- MoSTe, sheet, two layers, parallel, S over a hollow: optB88-vdW bilayer binding energy 0.455 J/m2
- indium gallium sulfide (InGaS$_2$), 2D slab, two layers, parallel, S over a hollow: PBE+D3 bilayer binding energy 0.262 J/m2
- BiSbSeTe$_2$, 2D slab, two layers, turned 180°, Te over Bi: MACE-MPA-0+D3(BJ) (machine-learned potential) bilayer binding energy 0.421 J/m2
- MoSeTe, 2D slab, two layers, turned 180°, Te over Se: PBE+D3(BJ) bilayer binding energy 0.371 J/m2
- WS2, sheet, two layers, turned 180°, S over W: LDA bilayer binding energy 0.204 J/m2
- BiSbTe3, sheet, two layers, parallel, Te over Te: PBE+D3 bilayer binding energy 0.200 J/m2
- indium telluride (InTe), 2D slab, two layers, parallel, Te over Te: LDA (VWN) (remark: doubtful: it includes the strain energy of another functional's geometry) bilayer binding energy 0.072 J/m2
- indium selenide (InSe), 2D slab, two layers, turned 180°, Se over In: PET-MAD-S 1.6+D3(BJ) (machine-learned potential) bilayer binding energy 0.304 J/m2
- PbSe, sheet, two layers, turned 180°, Pb over Pb: rev-vdW-DF2 bilayer binding energy 0.310 J/m2
- indium sulfide (InS), 2D slab, two layers, parallel, S over In: revPBE+D3(BJ) bilayer binding energy 0.449 J/m2
- Bi2SeTe2, sheet, two layers, turned 180°, Te over Bi: MACE-MPA-0+D3(BJ) (machine-learned potential) bilayer binding energy 0.428 J/m2
- GeBi$_2$SeTe$_3$, 2D slab, two layers, parallel, Se over Bi: PET-MAD-S 1.6 (machine-learned potential) (remark: doubtful: it includes the strain energy of another functional's geometry) bilayer binding energy 0.126 J/m2